Computed values

crystal  symmetry  functional  result
V2MoCr intermetallic  P4/mmm, no. 123  r2SCAN  real part of the dielectric constant at a wavelength of 633 nm 7.9; imaginary part of the dielectric function at 633 nm 33
strontium sulfide (Sr4S3)  R-3m, no. 166  r2SCAN+rVV10  abs. cross section per particle volume (small sphere in water, 400–700 nm) 5.6 μm²/μm³; abs. cross section per particle volume (small sphere in water, 700–1350 nm) 14 μm²/μm³
Rb2HgPb intermetallic  Cmcm, no. 63  r2SCAN  mean Bader basin volume V_Bader of Rb 35.1 Å3; mean Bader basin volume V_Bader of Hg 44.3 Å3; mean Bader basin volume V_Bader of Pb 57.5 Å3
Pb4BiO4(PO4)  P-1  r2SCAN+rVV10  45 component of the elastic stiffness tensor in Voigt notation 1.2 GPa; 46 component of the elastic stiffness tensor in Voigt notation 2.4 GPa; 56 component of the elastic stiffness tensor in Voigt notation -1.5 GPa
sodium silver chloride (Na4AgCl5)  Immm, no. 71  r2SCAN  n-type DOS effective mass 0.48 m_e; NC (300 K) 8.3e+18 cm^-3; energy separation between the two lowest conduction bands 2.04 eV; mh 1.6 m_e; density of states effective mass of holes 7.6 m_e; VB effective density of states at room temperature 5.3e+20 cm^-3
Ca8Pd3Ag2 intermetallic  Cmmm, no. 65  r2SCAN  orbital-resolved DOS at EF for Ca 3d (eV⁻¹ per Ca atom) 0.33; orbital-resolved DOS at EF for Pd 4d (eV⁻¹ per Pd atom) 0.077; orbital-resolved DOS at EF for Ag 4d (eV⁻¹ per Ag atom) 0.020
C32H26CoF6N4O6  P-1, no. 2  r2SCAN+rVV10  energy above the hull (EAH) 266 meV atom⁻¹; cohesive energy 5.10 eV atom⁻¹; mass density 1.69 g/cm³
palladium platinum sulfide (PdPtS2)  Pmna, no. 53  r2SCAN  electron mass parallel to the a-axis 0.64 m_e; c-axis electron effective mass 1.0 m_e; conduction-band effective mass along b 1.1 m_e
cesium uranium vanadium oxide (Cs4U2V2O13)  Pmmn, no. 59  r2SCAN  energy above the hull (EAH) 0.0 meV atom⁻¹; cohesive energy 5.70 eV atom⁻¹; mass density 5.27 g/cm³; E_form (SOC) -2.863 eV atom⁻¹
V6FeRh intermetallic  Cmmm, no. 65  r2SCAN  magnetic moment per atom 0.10 μ_B/atom
silver lead plutonium oxide (AgPb2PuO6)  R3, no. 146  r2SCAN shifted to the HSE06 gap  refractive index for 589 nm light polarised normal to the c axis 3.05; refractive index nc at 589 nm 2.97
hafnium nitride (Hf2N)  P-3m1, no. 164  r2SCAN  Drude plasma energy ħΩ_p 4.23 eV; vF,rms 3.90 ×10⁵ m/s; ρ0 × λ 11.8 ×10⁻¹⁶ Ω m²; lowest Drude plasma frequency 4.09 eV; max. plasma freq. 4.51 eV; resistivity × MFP along the best axis 10.9 ×10⁻¹⁶ Ω m²
barium bismuth oxide (Ba5Bi3O)  I4/mcm, no. 140  r2SCAN+rVV10  mean Bader charge on barium atoms 1.28 e; mean Bader charge on bismuth atoms -1.66 e; mean Bader charge on oxygen atoms -1.45 e
Zr2MoNi intermetallic  P4/mmm, no. 123  r2SCAN  abs. cross section per particle volume (small sphere in water, 400–700 nm) 12 μm²/μm³; abs. cross section per particle volume (small sphere in water, 700–1350 nm) 4.4 μm²/μm³
Na4Sc3RuO8  R-3m  HSE06  calculated band gap Eg 2.12 eV
RbFeP2O7  P21/c, no. 14  r2SCAN+U  rate of change of the band gap with pressure 36.9 meV/GPa; calculated volume deformation potential of the band gap aV -2.21 eV; calculated dE_g^dir/d ln V -2.09 eV; logarithmic volume derivative of the magnetic moment 0.00; bulk modulus (K) 59.8 GPa
PbRhIO6  P312  r2SCAN  n-type DOS effective mass 1.1 m_e; NC (300 K) 2.7e+19 cm^-3; energy separation between the two lowest conduction bands 1.22 eV; mh 2.9 m_e; density of states effective mass of holes 5.3 m_e; VB effective density of states at room temperature 3.1e+20 cm^-3
LaRh2SnP  P4/nmm  r2SCAN  EFG Vzz (La) -4.36 ×10²¹ V/m²; asymmetry parameter of the electric field gradient at La 0.00; La NQCC (absolute value) 21.7 MHz; highest La NQR frequency 4.65 MHz; EFG Vzz (Sn) -2.17 ×10²¹ V/m²; asymmetry parameter of the electric field gradient at Sn 0.00
lanthanum scandium telluride (La6ScTe8)  R-3, no. 148  r2SCAN+rVV10  electron occupation of the 5d subshell per lanthanum atom 2.1; electron occupation of the 4f subshell per lanthanum atom 0.2; barycentre of the filled part of the La 4f band referenced to the Fermi energy -2.36 eV; electron occupation of the 3d subshell per scandium atom 1.9; barycentre of the filled part of the Sc 3d band referenced to the Fermi energy -2.46 eV; electron occupation of the 5s subshell per tellurium atom 1.6
RhPtZn2 intermetallic  P4/mmm, no. 123  r2SCAN  11 component of the elastic stiffness tensor in Voigt notation 316 GPa; 12 component of the elastic stiffness tensor in Voigt notation 113 GPa; 13 component of the elastic stiffness tensor in Voigt notation 172 GPa; 33 component of the elastic stiffness tensor in Voigt notation 235 GPa; 44 component of the elastic stiffness tensor in Voigt notation 107 GPa; 66 component of the elastic stiffness tensor in Voigt notation 62.0 GPa
Ca2ScIrO6  P21/c  r2SCAN  mean atomic volume 11.9 A^3/atom
Rb10O3Br4  I4/mmm, no. 139  HSE06  calculated band gap Eg 1.68 eV
CuAu12Al6  R-3  r2SCAN  shortest Au–Al bond length 2.55 angstrom; shortest Cu–Au bond length 2.80 angstrom
titanium palladium antimonide (TiPd5Sb)  P4/mmm, no. 123  r2SCAN  EFG Vzz (Ti) -0.17 ×10²¹ V/m²; asymmetry parameter of the electric field gradient at Ti 0.00; Ti NQCC (absolute value) 1.04 MHz; highest Ti NQR frequency 0.222 MHz; EFG Vzz (Sb) -1.32 ×10²¹ V/m²; asymmetry parameter of the electric field gradient at Sb 0.00